Simulation summary

PBEsol predicts that Si: the Si(001) surface with 1 Ge and 3 H added, structure 9bb22a has an energy relative to the starting structure of 0.56 eV.